Calculated properties

orthorhombic KLaZr₂O₆ (space group Pmma) by vdW-DF-C09 -> calculated band gap 3.25 eV
cubic PbV₂SnO₆ (space group Fm-3m) by PET-OMat-S (machine-learned potential) -> volume 12.1 Å³ per atom
rhombohedral Ti₃NbCo₈ (space group R3m) by PBE (remark: doubtful: it includes the strain energy of another functional's geometry) -> energy of formation -0.21 eV per atom
tetragonal cupric oxide (space group P4₂/mnm) by r²SCAN -> density of states within about 0.2 eV of the Fermi level 0.970 states/eV per atom